{"formula": "gas-phase protolysis Ru(CH3)Cp(CO)2 + HBr → RuCpBr(CO)2 + CH4", "xc": "ωB97X-D3(BJ)", "Ru–Br internuclear separation for the new bond in the first-listed product [Å]": 2.50, "first-product Mayer bond order for the newly created Ru–Br bond": 0.89, "first product's Hirshfeld charge on ruthenium [e]": 0.31, "H-C bond length in the second product (bond formed by the reaction) [Å]": 1.10, "H–C Mayer bond order in the second product (new bond)": 1.00}